Relaxed structures from a DFT study of interstitial H near the interface of orthorhombic HfO2(100) on amorphous Al2O3

They can include metastable forms and reference structures, such as a clean host or a free molecule. Learned potentials proposed many of the starting structures, and made any amorphous part.

A periodic cell (Al54HHf50O181, charge +1), relaxed in r2SCAN:
286
Lattice="11.2608 0 0 0.0512 11.2991 0 0 0 24.4026" pbc="T T T"
O 7.089 3.955 0.038
O 6.176 1.586 0.094
O 3.609 8.159 0.111
O 7.456 8.707 0.131
O 4.499 10.734 0.093
O 1.387 3.412 0.174
O 4.668 4.472 0.237
O 8.585 6.114 0.158
O 10.049 10.06 0.365
O 8.952 2.182 0.498
O 11.086 6.469 0.532
O 1.823 10.96 0.537
Hf 6.413 11.05 0.934
Hf 1.907 1.667 1.132
Hf 8.829 4.248 1.136
Hf 4.131 6.374 1.054
Hf 11.063 8.345 1.214
Hf 1.068 5.074 1.419
Hf 9.847 0.628 1.544
Hf 5.523 3.03 1.458
Hf 7.52 7.202 1.5
Hf 3.253 9.699 1.462
O 3.772 1.799 1.825
O 8.157 10.898 1.97
O 10.6 4.027 2.075
O 1.549 8.545 2.066
O 5.909 6.145 2.223
O 9.433 7.904 2.403
O 0.439 1.144 2.489
O 7.307 3.402 2.548
O 2.812 5.623 2.521
O 5.102 10.172 2.46
O 6.06 1.2 2.682
O 3.87 7.96 2.717
O 1.638 3.38 2.767
O 8.347 5.649 2.78
O 10.572 10.217 2.826
O 0.409 6.345 3.135
O 7.102 8.504 3.127
O 2.669 10.872 3.145
O 9.383 1.747 3.228
O 4.891 3.915 3.237
Hf 4.35 0.635 3.704
Hf 8.799 9.623 3.682
Hf 11.119 2.884 3.762
Hf 6.588 5.107 3.844
Hf 2.128 7.396 3.772
Hf 7.539 1.831 4.061
Hf 3.073 4.068 4.102
Hf 9.857 6.34 4.063
Hf 5.324 8.617 4.078
Hf 0.823 10.852 4.088
O 3.17 1.999 4.622
O 0.955 8.808 4.647
O 7.702 11.056 4.623
O 9.969 4.304 4.666
O 5.439 6.569 4.696
O 0.159 1.286 5.118
O 2.416 5.812 5.123
O 9.191 8.079 5.075
O 4.684 10.36 5.108
O 6.92 3.53 5.179
O 5.783 1.295 5.34
O 1.305 3.537 5.38
O 8.068 5.808 5.365
O 3.551 8.088 5.357
O 10.328 10.331 5.395
O 8.798 2.017 5.836
O 11.072 6.541 5.827
O 6.589 8.815 5.82
O 2.078 11.039 5.844
O 4.319 4.272 5.854
Hf 1.954 1.782 6.375
Hf 8.722 4.069 6.389
Hf 4.223 6.337 6.383
Hf 10.972 8.597 6.369
Hf 6.498 10.859 6.359
Hf 9.95 0.609 6.699
Hf 5.491 2.858 6.723
Hf 0.972 5.121 6.707
Hf 7.746 7.391 6.697
Hf 3.264 9.654 6.719
O 3.78 1.691 7.283
O 10.539 3.954 7.304
O 6.064 6.22 7.254
O 1.537 8.529 7.287
O 8.294 10.754 7.294
O 0.477 1.105 7.72
O 2.749 5.631 7.701
O 9.515 7.918 7.749
O 7.264 3.397 7.766
O 5.064 10.155 7.777
O 6.151 1.135 7.997
O 1.625 3.357 8.008
O 8.439 5.636 7.975
O 3.907 7.908 7.971
O 10.632 10.147 7.988
O 9.387 1.734 8.486
O 4.921 3.945 8.489
O 0.405 6.245 8.46
O 7.175 8.458 8.468
O 2.712 10.741 8.495
Hf 4.398 0.568 9.001
Hf 11.082 2.834 9.01
Hf 6.621 5.13 8.988
Hf 2.132 7.355 8.971
Hf 8.839 9.676 9.039
Hf 3.107 3.982 9.312
Hf 9.86 6.368 9.33
Hf 0.841 10.76 9.264
Hf 7.584 1.846 9.4
Hf 5.382 8.545 9.372
O 5.353 6.489 9.819
O 3.207 1.94 9.902
O 0.944 8.751 9.903
O 10.079 4.339 10.022
O 7.703 11.117 9.952
O 2.429 5.698 10.213
O 0.196 1.174 10.287
O 6.973 3.579 10.371
O 9.27 8.09 10.403
O 8.042 5.853 10.529
O 4.732 10.306 10.473
O 1.322 3.423 10.646
O 3.517 8.027 10.632
O 10.276 10.379 10.584
O 5.728 1.336 10.669
O 6.724 8.85 11.016
O 8.875 2.057 11.154
O 4.32 4.222 11.211
O 11.073 6.589 11.19
O 2.104 10.868 11.168
Hf 1.907 1.543 11.471
Hf 8.609 4.162 11.638
Hf 4.118 6.251 11.578
Hf 11.023 8.711 11.616
Hf 6.497 10.831 11.669
Hf 0.851 5.017 11.769
Hf 7.859 7.398 11.938
Hf 10 0.618 12.098
Hf 3.399 9.53 12.06
Hf 5.359 2.745 12.164
O 5.91 6.751 12.335
O 8.402 10.666 12.639
O 3.427 1.935 12.722
O 10.442 4.197 12.718
O 2.332 5.936 12.677
O 1.504 8.486 12.76
O 0.426 1.639 12.878
O 7.107 3.421 12.958
O 8.337 5.71 13.104
O 9.655 8.085 13.125
O 11.067 10.315 13.066
O 6.121 0.961 13.164
O 5.184 9.84 13.154
O 3.858 7.69 13.383
O 1.391 3.868 13.849
O 7.36 8.259 13.791
O 9.419 1.948 13.869
Al 10.962 2.933 13.922
H 10.769 5.536 13.882
Al 5.641 7.726 13.884
O 2.837 10.377 13.866
Al 2.223 7.174 13.967
Al 8.616 9.542 14.025
Al 2.897 2.861 14.136
O 4.409 3.77 14.11
Al 1.169 9.871 14.154
Al 7.916 2.707 14.334
O 0.037 6.164 14.456
Al 7.659 5.685 14.739
Al 6.338 0.37 14.801
O 5.909 6.038 14.793
Al 10.031 7.434 14.785
Al 4.206 9.923 14.953
Al 4.438 5.138 15.178
O 1.463 8.287 15.237
O 7.716 10.547 15.219
O 2.708 5.809 15.26
O 8.138 4.111 15.401
Al 1.055 4.821 15.436
O 5.253 8.495 15.45
O 9.947 9.1 15.397
O 6.949 1.842 15.467
O 2.272 2.192 15.554
O 10.824 3.768 15.602
O 0.766 10.953 15.589
O 8.812 6.627 15.743
O 4.951 0.016 15.765
O 3.192 9.873 16.448
Al 1.599 0.945 16.484
Al 10.954 9.99 16.579
Al 9.377 3.921 16.679
O 4.378 4.868 16.932
Al 2.166 8.584 16.893
Al 8.147 10.27 16.914
Al 6.061 8.114 16.98
Al 7.271 1.99 17.165
O 1.179 5.21 17.22
O 9.016 2.295 17.315
O 7.788 8.608 17.315
O 6.588 6.43 17.424
O 9.734 10.866 17.431
Al 4.283 10.95 17.449
Al 2.911 5.651 17.548
O 7.207 0.293 17.701
O 0.412 1.383 17.74
Al 8.494 6.868 17.669
O 3.085 7.372 17.735
O 2.747 0.642 17.808
O 0.71 9.169 17.771
O 6.381 3.212 17.888
Al 5.876 4.845 17.902
O 5.281 9.394 17.881
O 8.993 5.065 17.97
O 10.278 7.173 18.203
Al 10.016 1.158 18.292
Al 0.185 5.863 18.566
O 4.993 0.257 19.003
Al 1.611 1.117 19.139
O 3.103 5.369 19.33
Al 11.289 8.347 19.27
Al 6.851 0.125 19.42
O 1.203 7.012 19.443
Al 4.974 9.254 19.583
O 1.663 2.88 19.703
O 5.799 4.945 19.663
O 7.947 6.797 19.694
O 10.157 2.172 19.79
O 10.81 4.777 19.791
Al 3.04 7.272 19.771
O 4.965 7.506 19.848
O 3.192 9.211 19.821
O 8.777 0.232 19.901
O 0.502 11.166 19.935
Al 8.998 5.143 19.957
O 9.766 8.896 20.113
Al 3.04 3.889 20.244
O 6.775 1.631 20.338
O 4.421 2.831 20.295
O 8.057 3.72 20.298
Al 6.263 6.465 20.322
O 6.431 9.991 20.325
Al 4.399 1.084 20.429
Al 0.093 3.243 20.416
O 2.712 0.59 20.493
Al 6.225 3.382 20.452
Al 8.558 2.012 20.618
Al 10.201 10.573 20.64
Al 2.03 10.241 20.732
O 0.804 8.936 20.952
Al 8.86 7.693 21.135
O 9.257 5.991 21.569
O 3.006 7.183 21.784
O 4.977 0.312 21.94
O 2.521 4.298 21.932
O 7.702 8.703 22.038
O 0.228 2.775 22.115
O 6.374 6.253 22.059
Al 6.309 10.277 22.079
O 6.173 3.51 22.265
O 8.697 2.072 22.386
O 0.459 6.335 22.427
Al 0.276 8.093 22.39
O 2.751 10.102 22.408
O 10.245 10.575 22.388
O 5.261 8.889 22.524
Al 2.122 5.901 22.637
Al 3.562 8.554 22.793
Al 1.797 2.992 22.915
O 9.827 7.989 22.884
Al 3.642 0.161 23.109
Al 6.541 7.774 23.1
Al 10.014 6.001 23.288
O 2.741 1.621 23.407
Al 7.239 2.484 23.364
Al 10.147 2.477 23.404
Al 6.015 4.972 23.386
Al 8.812 9.579 23.391
O 7.41 10.869 23.365
O 10 4.227 23.772
O 0.824 8.919 23.811
Al 0.273 10.666 23.789
O 11.126 1.119 24.214
O 5.885 6.672 24.317
O 2.417 5.838 24.361

A periodic cell (Al54HHf50O181, charge +1), relaxed in r2SCAN:
286
Lattice="11.2608 0 0 0.0512 11.2991 0 0 0 24.4026" pbc="T T T"
O 7.09 3.951 0.035
O 6.18 1.582 0.093
O 3.611 8.157 0.107
O 7.456 8.707 0.136
O 4.499 10.734 0.095
O 1.39 3.412 0.167
O 4.669 4.468 0.235
O 8.584 6.113 0.156
O 10.05 10.063 0.367
O 8.959 2.181 0.501
O 11.088 6.466 0.535
O 1.823 10.959 0.539
Hf 6.413 11.043 0.931
Hf 4.128 6.37 1.049
Hf 1.902 1.666 1.126
Hf 8.828 4.245 1.132
Hf 11.059 8.344 1.21
Hf 1.066 5.069 1.414
Hf 9.845 0.625 1.543
Hf 5.52 3.024 1.454
Hf 7.517 7.197 1.498
Hf 3.25 9.694 1.458
O 3.766 1.791 1.825
O 8.155 10.896 1.976
O 10.598 4.023 2.077
O 1.543 8.541 2.068
O 5.905 6.14 2.221
O 9.43 7.898 2.404
O 0.436 1.138 2.489
O 7.301 3.395 2.545
O 2.807 5.617 2.52
O 5.098 10.165 2.461
O 6.054 1.193 2.682
O 3.863 7.952 2.714
O 1.633 3.373 2.767
O 8.343 5.643 2.779
O 10.569 10.21 2.828
O 0.405 6.335 3.14
O 7.098 8.496 3.128
O 2.664 10.86 3.149
O 9.379 1.742 3.23
O 4.882 3.907 3.235
Hf 4.342 0.627 3.701
Hf 8.795 9.616 3.68
Hf 11.114 2.876 3.761
Hf 6.58 5.098 3.839
Hf 2.121 7.388 3.768
Hf 7.532 1.82 4.056
Hf 3.065 4.06 4.1
Hf 9.852 6.329 4.061
Hf 5.316 8.609 4.074
Hf 0.818 10.842 4.088
O 3.164 1.99 4.627
O 7.695 11.045 4.627
O 9.961 4.294 4.667
O 5.423 6.558 4.693
O 0.947 8.797 4.65
O 0.151 1.276 5.119
O 2.405 5.804 5.128
O 9.184 8.067 5.076
O 4.674 10.349 5.11
O 6.909 3.517 5.17
O 5.774 1.282 5.34
O 1.297 3.528 5.388
O 8.056 5.796 5.36
O 3.539 8.081 5.355
O 10.319 10.319 5.397
O 8.79 2.005 5.837
O 11.061 6.528 5.834
O 6.579 8.804 5.819
O 4.306 4.265 5.853
O 2.065 11.028 5.85
Hf 1.94 1.771 6.379
Hf 8.709 4.055 6.384
Hf 4.203 6.33 6.377
Hf 10.965 8.585 6.37
Hf 6.487 10.844 6.357
Hf 9.941 0.595 6.698
Hf 5.468 2.844 6.714
Hf 0.96 5.108 6.714
Hf 7.742 7.381 6.689
Hf 3.253 9.643 6.719
O 6.05 6.212 7.24
O 3.761 1.674 7.291
O 10.526 3.944 7.31
O 1.527 8.511 7.292
O 8.282 10.745 7.302
O 0.463 1.097 7.726
O 7.238 3.381 7.745
O 2.736 5.623 7.717
O 9.506 7.901 7.749
O 5.05 10.144 7.783
O 6.124 1.116 7.996
O 1.609 3.35 8.029
O 8.424 5.622 7.966
O 3.898 7.898 7.968
O 10.622 10.133 7.992
O 9.372 1.72 8.485
O 4.89 3.938 8.479
O 0.391 6.225 8.474
O 7.164 8.442 8.462
O 2.697 10.726 8.502
Hf 4.373 0.554 9.014
Hf 11.064 2.825 9.018
Hf 6.587 5.129 8.953
Hf 2.126 7.344 8.977
Hf 8.832 9.648 9.04
Hf 3.091 3.979 9.334
Hf 9.847 6.334 9.332
Hf 0.829 10.745 9.273
Hf 7.562 1.8 9.369
Hf 5.371 8.538 9.368
O 5.332 6.479 9.806
O 3.179 1.939 9.914
O 0.932 8.732 9.906
O 9.996 4.295 10.016
O 7.69 11.092 9.95
O 2.399 5.691 10.249
O 0.177 1.163 10.289
O 6.937 3.548 10.318
O 9.275 8.056 10.396
O 7.983 5.843 10.513
O 4.73 10.283 10.481
O 3.51 8.014 10.629
O 10.261 10.36 10.593
O 5.705 1.315 10.675
O 1.275 3.437 10.695
O 6.741 8.829 11.009
O 8.835 2.025 11.153
O 4.321 4.212 11.212
O 11.064 6.546 11.215
O 2.095 10.857 11.172
Hf 1.877 1.53 11.478
Hf 8.488 4.097 11.539
Hf 4.135 6.255 11.589
Hf 11.027 8.697 11.627
Hf 6.492 10.807 11.675
Hf 0.922 5.056 11.842
Hf 7.865 7.387 11.935
Hf 9.975 0.589 12.118
Hf 3.396 9.501 12.086
Hf 5.302 2.707 12.186
O 5.922 6.744 12.338
O 3.392 1.933 12.731
O 2.424 5.903 12.72
O 8.399 10.625 12.662
O 10.369 4.184 12.76
O 1.501 8.483 12.764
O 0.387 1.651 12.874
O 7.067 3.394 12.941
O 8.39 5.653 13.088
O 9.658 8.059 13.105
O 11.082 10.319 13.064
O 6.107 0.928 13.167
H 9.94 4.941 13.235
O 5.211 9.785 13.152
O 3.831 7.695 13.387
O 1.365 3.873 13.829
O 7.375 8.194 13.816
O 9.409 1.949 13.892
Al 5.621 7.744 13.879
O 2.861 10.406 13.866
Al 10.98 2.887 14
Al 2.13 7.144 14.024
Al 2.873 2.876 14.143
O 4.407 3.746 14.117
Al 8.642 9.476 14.052
Al 1.193 9.888 14.168
Al 7.9 2.722 14.332
O 0.312 6.325 14.417
Al 7.681 5.727 14.733
Al 10.175 7.362 14.735
Al 6.371 0.346 14.801
O 5.924 6.038 14.776
Al 4.2 9.926 14.983
Al 4.47 5.124 15.179
O 7.742 10.516 15.224
O 2.76 5.794 15.311
O 1.576 8.391 15.266
O 8.11 4.126 15.393
Al 0.997 4.941 15.383
O 10.009 9.048 15.366
O 6.963 1.828 15.464
O 2.212 2.15 15.505
O 5.243 8.493 15.461
O 10.8 3.83 15.581
O 0.762 10.961 15.595
O 8.914 6.593 15.711
O 4.983 0.015 15.766
Al 1.618 0.923 16.499
O 3.213 9.936 16.497
Al 10.969 9.958 16.568
Al 9.362 3.95 16.668
O 4.421 4.855 16.931
Al 2.208 8.626 16.928
Al 8.16 10.268 16.925
Al 6.079 8.115 16.98
Al 7.294 1.989 17.16
O 1.171 5.235 17.198
O 9.04 2.304 17.29
O 7.818 8.596 17.292
O 6.625 6.429 17.397
O 9.754 10.856 17.419
Al 2.924 5.656 17.472
Al 4.323 10.992 17.462
Al 8.53 6.871 17.646
O 7.23 0.297 17.708
O 0.432 1.372 17.748
O 3.112 7.378 17.733
O 2.79 0.704 17.819
O 0.728 9.178 17.789
O 6.415 3.207 17.901
Al 5.911 4.845 17.896
O 5.323 9.41 17.884
O 8.98 5.071 17.972
O 10.293 7.171 18.217
Al 10.033 1.161 18.273
Al 0.216 5.868 18.567
O 5.022 0.272 19.014
Al 1.632 1.129 19.148
O 3.108 5.365 19.285
Al 0.043 8.347 19.279
Al 6.875 0.128 19.43
O 1.222 7.019 19.451
Al 4.99 9.255 19.579
O 1.67 2.884 19.707
O 5.818 4.952 19.656
O 7.955 6.807 19.698
Al 3.059 7.259 19.741
O 10.164 2.173 19.778
O 10.819 4.781 19.781
O 4.981 7.507 19.839
O 3.207 9.214 19.812
O 8.788 0.23 19.908
O 0.523 11.175 19.95
Al 9.007 5.153 19.951
O 9.778 8.901 20.118
Al 3.051 3.901 20.222
O 6.79 1.635 20.348
O 4.434 2.841 20.29
O 8.073 3.727 20.304
Al 6.276 6.468 20.323
O 6.443 9.993 20.331
Al 4.417 1.096 20.436
Al 0.097 3.247 20.409
Al 6.24 3.387 20.443
O 2.734 0.593 20.499
Al 8.572 2.017 20.618
Al 10.219 10.578 20.643
Al 2.045 10.242 20.73
O 0.814 8.941 20.958
Al 8.867 7.697 21.13
O 9.269 5.996 21.568
O 3.023 7.178 21.779
O 4.991 0.318 21.947
O 2.53 4.302 21.92
O 7.712 8.703 22.044
O 0.231 2.778 22.111
O 6.38 6.253 22.06
Al 6.317 10.278 22.082
O 6.178 3.512 22.259
O 8.704 2.072 22.388
O 0.467 6.339 22.429
Al 0.284 8.096 22.392
O 2.763 10.099 22.408
O 10.251 10.576 22.391
O 5.27 8.89 22.527
Al 2.131 5.902 22.629
Al 3.572 8.55 22.786
Al 1.805 2.995 22.904
O 9.835 7.99 22.894
Al 3.648 0.161 23.106
Al 6.547 7.773 23.101
Al 10.019 6.003 23.286
O 2.743 1.62 23.405
Al 7.238 2.482 23.355
Al 10.154 2.479 23.404
Al 6.018 4.971 23.382
Al 8.818 9.578 23.391
O 7.417 10.868 23.37
O 10.004 4.229 23.773
O 0.828 8.921 23.815
Al 0.276 10.667 23.789
O 11.132 1.12 24.216
O 5.886 6.671 24.318
O 2.419 5.835 24.357

A periodic cell (Al54HHf50O181, net moment 1 μB), relaxed in r2SCAN:
286
Lattice="11.2608 0 0 0.0512 11.2991 0 0 0 24.4026" pbc="T T T"
O 7.091 3.952 0.038
O 6.18 1.586 0.093
O 3.613 8.157 0.111
O 7.466 8.7 0.132
O 4.499 10.736 0.096
O 1.389 3.412 0.161
O 4.671 4.47 0.233
O 8.586 6.11 0.156
O 10.053 10.059 0.368
O 8.956 2.181 0.5
O 11.088 6.464 0.532
O 1.824 10.96 0.536
Hf 6.411 11.052 0.938
Hf 1.903 1.669 1.126
Hf 8.829 4.245 1.136
Hf 4.13 6.372 1.053
Hf 11.061 8.339 1.214
Hf 1.069 5.069 1.415
Hf 9.846 0.625 1.546
Hf 5.522 3.028 1.457
Hf 7.519 7.197 1.501
Hf 3.252 9.697 1.461
O 3.767 1.796 1.819
O 8.155 10.896 1.971
O 10.602 4.021 2.071
O 1.546 8.544 2.066
O 5.906 6.138 2.221
O 9.43 7.901 2.402
O 0.438 1.14 2.488
O 7.303 3.397 2.546
O 2.81 5.619 2.519
O 5.099 10.168 2.46
O 6.053 1.196 2.681
O 3.865 7.956 2.715
O 1.635 3.376 2.763
O 8.345 5.644 2.776
O 10.566 10.216 2.83
O 0.405 6.341 3.132
O 7.097 8.498 3.125
O 2.665 10.865 3.145
O 9.38 1.744 3.227
O 4.884 3.91 3.233
Hf 4.344 0.63 3.708
Hf 8.794 9.619 3.687
Hf 11.116 2.879 3.764
Hf 6.583 5.102 3.845
Hf 2.123 7.393 3.773
Hf 7.534 1.824 4.064
Hf 3.067 4.063 4.104
Hf 9.854 6.334 4.065
Hf 5.318 8.612 4.081
Hf 0.818 10.847 4.092
O 3.163 1.993 4.621
O 0.947 8.802 4.645
O 7.691 11.049 4.621
O 9.959 4.298 4.657
O 5.426 6.562 4.692
O 0.15 1.28 5.116
O 2.406 5.807 5.12
O 9.182 8.072 5.072
O 4.674 10.355 5.107
O 6.909 3.522 5.172
O 5.775 1.288 5.341
O 1.301 3.531 5.379
O 8.059 5.801 5.356
O 3.542 8.084 5.355
O 10.321 10.323 5.397
O 8.789 2.008 5.831
O 11.064 6.534 5.823
O 6.578 8.809 5.816
O 2.068 11.034 5.844
O 4.307 4.266 5.85
Hf 1.942 1.777 6.383
Hf 8.709 4.062 6.391
Hf 4.208 6.332 6.387
Hf 10.962 8.591 6.376
Hf 6.483 10.852 6.367
Hf 9.94 0.602 6.705
Hf 5.472 2.85 6.729
Hf 0.961 5.113 6.714
Hf 7.735 7.382 6.698
Hf 3.25 9.647 6.727
O 6.05 6.21 7.243
O 3.764 1.676 7.284
O 10.533 3.938 7.285
O 1.526 8.519 7.282
O 8.282 10.75 7.292
O 0.468 1.097 7.72
O 7.246 3.385 7.748
O 2.737 5.626 7.704
O 9.502 7.909 7.74
O 5.047 10.148 7.779
O 6.126 1.122 7.998
O 1.613 3.355 8.021
O 8.422 5.629 7.958
O 3.892 7.9 7.968
O 10.619 10.141 7.994
O 9.376 1.724 8.478
O 4.894 3.937 8.485
O 0.39 6.233 8.455
O 7.157 8.45 8.457
O 2.695 10.729 8.5
Hf 4.376 0.558 9.021
Hf 11.071 2.831 9.018
Hf 6.601 5.123 8.986
Hf 2.119 7.342 8.983
Hf 8.828 9.659 9.046
Hf 3.09 3.983 9.346
Hf 9.844 6.347 9.333
Hf 0.827 10.753 9.283
Hf 7.571 1.818 9.391
Hf 5.365 8.53 9.378
O 5.34 6.483 9.809
O 3.178 1.935 9.909
O 0.924 8.739 9.898
O 7.679 11.092 9.945
O 10.008 4.308 9.964
O 2.416 5.703 10.23
O 0.179 1.177 10.285
O 6.961 3.556 10.332
O 9.259 8.074 10.383
O 8.02 5.843 10.512
O 4.718 10.29 10.483
O 3.5 8.02 10.627
O 10.261 10.371 10.597
O 5.708 1.319 10.674
O 1.293 3.445 10.684
O 6.727 8.841 10.999
O 8.829 1.997 11.148
O 4.322 4.216 11.21
O 11.055 6.563 11.188
O 2.083 10.861 11.172
Hf 1.868 1.538 11.489
Hf 8.578 4.105 11.599
Hf 4.079 6.252 11.604
Hf 11.012 8.699 11.626
Hf 6.487 10.811 11.675
Hf 0.813 5.015 11.871
Hf 7.829 7.39 11.922
Hf 9.971 0.596 12.145
Hf 3.381 9.5 12.089
Hf 5.319 2.72 12.179
O 5.872 6.783 12.326
O 10.391 4.069 12.619
O 3.397 1.946 12.718
O 2.359 5.895 12.717
O 8.386 10.624 12.666
O 1.489 8.497 12.762
O 0.405 1.616 12.905
O 7.088 3.35 12.934
O 8.203 5.64 13.057
O 9.627 8.053 13.076
O 11.055 10.303 13.081
O 6.08 0.911 13.172
O 5.2 9.762 13.152
O 3.801 7.685 13.391
H 9.709 5.738 13.75
O 7.361 8.195 13.82
O 9.4 1.931 13.899
Al 10.934 2.945 13.928
O 1.361 3.862 13.865
Al 5.597 7.764 13.872
O 2.859 10.428 13.862
Al 2.118 7.137 14.039
Al 8.652 9.457 14.046
Al 2.879 2.87 14.143
O 4.415 3.749 14.107
Al 1.192 9.887 14.164
Al 7.904 2.72 14.341
O 0.403 6.387 14.524
Al 10.131 7.268 14.703
Al 6.381 0.335 14.799
Al 7.646 5.734 14.756
O 5.899 6.056 14.79
Al 4.186 9.936 14.989
Al 4.474 5.109 15.188
O 7.757 10.509 15.227
O 2.782 5.775 15.346
O 1.642 8.428 15.264
O 8.079 4.128 15.405
Al 0.998 4.927 15.399
O 10.015 8.991 15.353
O 6.963 1.819 15.469
O 2.304 2.118 15.526
O 5.225 8.5 15.467
O 10.78 3.845 15.573
O 0.758 10.951 15.6
O 4.999 0.008 15.774
O 8.845 6.613 15.768
Al 1.641 0.906 16.492
Al 10.967 9.918 16.547
O 3.213 9.962 16.514
Al 9.353 3.964 16.659
O 4.435 4.827 16.943
Al 2.224 8.633 16.931
Al 8.168 10.265 16.928
Al 6.071 8.119 16.98
Al 7.297 1.986 17.163
O 1.179 5.208 17.218
O 9.044 2.308 17.277
O 7.806 8.605 17.321
Al 2.933 5.649 17.45
O 6.602 6.436 17.424
O 9.77 10.845 17.413
Al 4.334 11.002 17.469
O 7.248 0.296 17.719
O 0.453 1.381 17.739
Al 8.516 6.871 17.658
O 3.114 7.374 17.738
O 2.799 0.703 17.838
O 0.727 9.157 17.785
O 6.425 3.196 17.93
Al 5.916 4.836 17.908
O 5.316 9.41 17.893
O 8.957 5.062 17.984
Al 10.054 1.168 18.231
O 10.29 7.148 18.239
Al 0.227 5.854 18.575
O 5.035 0.284 19.015
Al 1.639 1.124 19.148
O 3.115 5.36 19.281
Al 0.044 8.334 19.278
Al 6.88 0.12 19.439
O 1.225 7.008 19.463
Al 4.986 9.243 19.584
O 1.672 2.876 19.716
O 5.825 4.946 19.669
O 7.952 6.808 19.705
Al 3.061 7.247 19.733
O 10.162 2.145 19.764
O 10.817 4.763 19.781
O 3.205 9.208 19.815
O 8.771 0.206 19.943
Al 9.008 5.145 19.946
O 4.978 7.499 19.85
O 0.529 11.17 19.949
O 9.784 8.894 20.12
Al 3.052 3.899 20.219
O 4.435 2.84 20.297
O 8.084 3.713 20.312
Al 6.277 6.466 20.326
O 6.43 9.987 20.337
Al 4.422 1.094 20.438
O 6.789 1.627 20.361
Al 0.091 3.227 20.402
Al 6.247 3.379 20.443
O 2.739 0.587 20.507
Al 8.573 1.997 20.619
Al 10.222 10.573 20.642
Al 2.046 10.237 20.73
O 0.816 8.937 20.96
Al 8.869 7.693 21.129
O 9.273 5.992 21.565
O 3.026 7.173 21.785
O 2.528 4.299 21.919
O 4.991 0.317 21.953
O 7.715 8.703 22.042
O 0.226 2.769 22.107
O 6.386 6.253 22.064
Al 6.316 10.277 22.087
O 6.183 3.512 22.262
O 8.707 2.065 22.39
O 0.469 6.336 22.43
Al 0.285 8.093 22.393
O 2.765 10.093 22.409
O 10.259 10.57 22.393
O 5.274 8.888 22.535
Al 2.133 5.899 22.63
Al 3.575 8.545 22.789
Al 1.801 2.991 22.899
O 9.836 7.986 22.894
Al 3.645 0.159 23.106
Al 6.554 7.771 23.103
Al 10.019 6 23.285
O 2.739 1.619 23.402
Al 7.243 2.483 23.358
Al 10.153 2.476 23.405
Al 6.02 4.971 23.384
Al 8.82 9.575 23.392
O 7.418 10.865 23.375
O 10.003 4.226 23.771
O 0.829 8.917 23.817
Al 0.277 10.664 23.792
O 11.129 1.119 24.218
O 5.887 6.672 24.319
O 2.421 5.835 24.358
